First-principles data

HfO2(-111) (monoclinic, hydroxylated, 2.3 terminal OH + 2.3 bridging OH + 2.3 H2O per nm²), F atom (bonded to Hf of the surface; accepting an H bond from O) of reacted XeF2 (split into Xe (with no bond to the surface) and 2 × F (on Hf)), coverage 0.76 × 10¹⁴ cm⁻² | r²SCAN ΔSCF on r²SCAN+rVV10 geometries (remark: not checked against measurements; other products may be lower) | ΔBE(F 1s) vs. F bonded to Xe in XeF2(g) -2.89 eV | initial-state component of the F 1s binding energy shift with respect to F bound to Xe in gaseous XeF2 -2.00 eV | screening contribution to the F 1s binding energy shift with respect to F bound to Xe in gaseous XeF2 -0.89 eV